crystal & space group & system & functional & result \\
\hline
GaB$_{2}$P$_{2}$Sb(11$\bar{2}$0) slab & No. 156 & t$_{film}$ = 5.4 Å & PBEsol & vacuum work function 5.02 eV \\
NbCrS$_{5}$ & No. 11 & free-standing 2D crystal, 1 monolayer & PBEsol+DMFT & largest lasting magnetic moment of any d shell in the paramagnetic regime 2.804 μ_B; largest instantaneous d-shell moment m$_{inst}$ 3.107 μ_B \\